Computed values

We ran DFT (PBEsol) on Ir2Ru in Immm and found that its lowest optical phonon at the zone centre (negative if imaginary) is 132.6 cm⁻¹, its electron-phonon coupling constant λ is 0.461 and its electrons' mean free path at 300 K is 7.442 nm.

When hexagonal Nb$_{3}$CoAl$_{3}$Ga$_{2}$ in P$\bar{6}$2m is calculated with MACE-MPA-0 (machine-learned potential), the lowest optical phonon at the zone centre (negative if imaginary) is 118.2 cm⁻¹.

We ran Stillinger-Weber (force field) on rhombohedral ordered Cd$_{0.4}$Zn$_{0.6}$S$_{0.2}$Se$_{0.8}$ in R3m (-4.5% biaxial strain in the (11-20) plane, other dimensions held) and found that its lowest optical phonon at the zone centre (negative if imaginary) is 48.44 cm⁻¹.

We ran DFT (PBEsol) on cubic MgY$_{3}$O in Pm$\bar{3}$m and found that its lowest optical phonon at the zone centre (negative if imaginary) is 127.6 cm⁻¹.

We ran r2SCAN+D3(BJ) on monoclinic BiAsSe in C2/m (at 2 GPa) and found that its lowest optical phonon at the zone centre (negative if imaginary) is -44.23 cm⁻¹.

We ran DFT (PBEsol) on orthorhombic GaAl$_{2}$NP$_{2}$ in Imm2 (at 6 GPa) and found that its lowest optical phonon at the zone centre (negative if imaginary) is 118.4 cm⁻¹, its mean lattice thermal conductivity at 300 K is 31.07 W/(m K) and its mean lattice thermal conductivity at 300 K with a single isotope of each element is 31.69 W/(m K).

When monoclinic BaSrAg$_{2}$S$_{2}$Se in Cm (at 3 GPa) is calculated with DFT (PBEsol), the lowest optical phonon at the zone centre (negative if imaginary) is 59.56 cm⁻¹.

We ran DFT (PBEsol) on tetragonal In$_{3}$P$_{2}$Sb in I$\bar{4}$m2 (at 1 GPa) and found that its lowest optical phonon at the zone centre (negative if imaginary) is 37.88 cm⁻¹, its mean lattice thermal conductivity at 300 K is 11.49 W/(m K), its lattice thermal conductivity across the c axis at 300 K is 13.39 W/(m K) and its mean lattice thermal conductivity at 300 K with a single isotope of each element is 11.53 W/(m K).

When Co3ZnAl2 in P4/mmm is calculated with HSE06 hybrid DFT, the lowest optical phonon at the zone centre (negative if imaginary) is 162.9 cm⁻¹.

When trigonal GeGa$_{4}$STe$_{6}$ in P$\bar{3}$m1 is calculated with r2SCAN+rVV10, the lowest optical phonon at the zone centre (negative if imaginary) is -202.7 cm⁻¹.

When W3GeSi2 in P4/mmm is calculated with PET-MAD-S 1.6 (machine-learned potential), the lowest optical phonon at the zone centre (negative if imaginary) is 90.47 cm⁻¹.

When orthorhombic Ru$_{2}$Rh$_{2}$Co in Immm is calculated with DFT (PBEsol), the lowest optical phonon at the zone centre (negative if imaginary) is 131.6 cm⁻¹.

When AlB2P2As in Imm2 (at 7.5 GPa) is calculated with DFT (PBEsol), the lowest optical phonon at the zone centre (negative if imaginary) is 91.31 cm⁻¹.

We ran PET-OMat-S (machine-learned potential) on tetragonal YFe$_{2}$Ga$_{2}$C in P4/mmm (+3% biaxial strain in the (001) plane) and found that its lowest optical phonon at the zone centre (negative if imaginary) is 151.2 cm⁻¹.

We ran DFT (PBEsol) on PdAu4Sn in C2/m (+2.25% biaxial strain in the (010) plane, other dimensions held) and found that its lowest optical phonon at the zone centre (negative if imaginary) is 35.18 cm⁻¹.

We ran DFT (PBEsol) on Sr4ZrPb3O12 in P-1 (+1.6% biaxial strain in the (010) plane, other dimensions held) and found that its lowest optical phonon at the zone centre (negative if imaginary) is 63.93 cm⁻¹.